DFT results

the gas-phase ligand exchange SiCl(CH3)3 + Al(CH3)3 → Si(CH3)4 + Al(CH3)2Cl | ωB97M-V//ωB97X-D3(BJ) | Eckart tunneling correction factor for the highest transition state at 100 °C: 1 | Eckart tunneling correction factor for the highest transition state at 200 °C: 1 | Eckart tunneling correction factor for the highest transition state at 300 °C: 1 | Eckart tunneling correction factor for the highest transition state at 400 °C: 1
Au (space group Fm-3m), in shear on (001) along [110], other stresses relaxed | r2SCAN (remark: past the first instability in r2SCAN) | τ_true(γ = 10.5%): 1.64 GPa | τ_true(γ = 12.2%): 1.70 GPa | τ_true(γ = 14%): 1.71 GPa | τ_true(γ = 15.8%): 1.66 GPa | τ_true(γ = 17.5%): 1.58 GPa
BaTiO3 (space group P4mm), tetragonal perovskite structure, in shear on (010) along [100], other stresses relaxed | r2SCAN (remark: in r2SCAN the structure is unstable, or nearly so, even before it's strained; past the peak, where the crystal may have given way) | strain energy at 23.2% shear strain: 310.1 meV atom⁻¹
Si2N2O (space group Cmc21), vacancy of O, charge +1, spin 1/2, about Cs symmetry, nucleus: N with 3 Si at 1.69 to 1.75 Å, 1.69 Å from the atom with the most spin, mean of 2 alike, the lower in isotropic coupling's size of 2 such | HSE06 (remark: this charge is never the stable one) | nitrogen-14 hyperfine interaction tensor eigenvalue closest to zero: 9.96 MHz | ¹⁴N principal hyperfine coupling constant (middle by magnitude): 10.1 MHz | ¹⁴N HFC tensor principal value of greatest magnitude: 18.5 MHz | core-polarization correction to the ¹⁴N Fermi-contact hyperfine coupling: -2.55 MHz